Calculated properties

single Mg adatom at a close-packed step on the V(110) surface by r2SCAN+rVV10 (remark: this method missed its lab check on barriers; the search for paths was incomplete; a saddle lies slightly off the traced path) → hopping barrier along the step's foot 0.172 eV, Ehrlich-Schwoebel barrier by a hop (descent saddle less terrace saddle) 0.910 eV